DFT results

Compound & Symmetry & System & Functional & Remark & Computed electronic band gap [eV] & experiment \\
\hline
Si7C & Amm2 & -3.6% (001) biaxial strain & DFT (LDA) & - & 0.00 & - \\
AgSn3 intermetallic & Pm-3m & - & DFT-PBE & - & 0.00 & - \\
PbTiO3 (lead titanium oxide) & R32 & constrained to the PbSnO3 lattice & DFT-HSE06 & - & 1.63 & - \\
CaCl2 (calcium dichloride) & - & 2D sheet & GLLB-SC & - & 10.05 & - \\
CsTiCl3 (cesium trichlorotitanate(III)) & P6_3/mmc & -1% (0001) biaxial strain & vdW-DF-cx & - & 0.00 & - \\
cesium silver molybdenum sulfide CsAgMoS4 & F-43m & - & HSEsol & - & 2.59 & - \\
cadmium zinc sulfide CdZnS2 & P3m1 & under uniaxial strain of +2% in the [11-20] direction & DFT-PBE & - & 1.25 & - \\
wurtzite magnesium telluride & - & - & PBE0@PBE & - & 3.97 & band gap 3.49 eV (β, wurtzite, direct) \\
Al2Zr2O7 & C2/m & at 12 GPa & HSE06@PBE & - & 5.41 & - \\
LiAg3Cl2Br2 & P4mm & -1% uniaxial strain along [100] & PBE+SOC & - & 1.01 & - \\
SnS2 (tin(IV) sulfide) & - & 2D sheet, biaxially strained in plane by +3% & HSE06@PBE & - & 2.47 & - \\
nickel lead phosphide NiPb3P4 & I-42m & -2% (100) biaxial strain & DFT (LDA) & - & 0.00 & - \\
CdI2-type magnesium diiodide & - & +1.6% (0001) biaxial strain & HSE03 & - & 4.11 & - \\
Tl3AsSe2S & Cm & +2.25% (001) biaxial strain & RPBE & - & 1.43 & - \\
PdO2 & I41/amd & - & DFT-PBE & - & 0.00 & - \\
WCrB8 & C2/m & +3.6% biaxial strain in the (001) plane, other dimensions held & DFT-PBE & - & 0.00 & - \\
TiSi2C3 & P3m1 & - & WC & - & 1.16 & - \\
dolomite-type MgB2SnO6 & - & - & GW (G0W0@PBE) & - & 5.88 & - \\
TiNbAl4 intermetallic & Amm2 & - & PW91 & - & 0.00 & - \\
hafnium zirconium niobium nitride HfZrNbN3 & P3m1 & under uniaxial strain of +1.5% in the [0001] direction & DFT-r2SCAN & - & 0.00 & - \\
TiHf2S4Se2 & P-3m1 & - & r2SCAN+rVV10 & doubtful: the gap is so narrow that the bands may be crossed or inverted & 0.12 & - \\
WTaSe3Te & P3m1 & +2.4% biaxial strain in the (0001) plane & DFT-r2SCAN & - & 0.00 & - \\
HfSiO4 (hafnium orthosilicate) & F-43m & - & HSE06@PBE & - & 6.41 & HfSiO4 (amorphous): band gap 6.0 eV \\
SnSiO4 & Cmmm & - & HSE03 & - & 3.31 & - \\